| Compound | Symmetry | Theory | Colour parameter L* | CIELAB a* | b* value | C* value in CIELAB color space |
|---|---|---|---|---|---|---|
| TaPdAl | I4mm, tetragonal | DFT (r2SCAN) | 78 | -1 | 3 | 4 |